Sn3TeSe5, freestanding sheet by revPBE (remark: doubtful: it includes the strain energy of another functional's geometry) => mixing enthalpy ΔH_mix with respect to SnTe2 and SnSe2 in the same 2D structure 6.505 meV/atom